First-principles data

pyrochlore La2Hf2O7
functional: r²SCAN
rms atomic displacement of lanthanum per Cartesian direction at 0 K: 0.035 angstrom
rms atomic displacement of hafnium per Cartesian direction at 0 K: 0.027 angstrom
rms atomic displacement of oxygen per Cartesian direction at 0 K: 0.057 angstrom

RbMgAuSe2 [Cmme, No. 67]
functional: r2SCAN+rVV10
vibrational contribution to the free energy at 50 K: 22 meV/atom
vibrational contribution to the free energy at 100 K: 13 meV/atom
vibrational contribution to the free energy at 200 K: -17 meV/atom
vibrational contribution to the free energy at 298 K: -58 meV/atom
vibrational contribution to the free energy at 600 K: -228 meV/atom
vibrational contribution to the free energy at 1000 K: -513 meV/atom